GAM gives CrAl4 (Im-3m) a mean atomic volume of 18 Å^3/atom.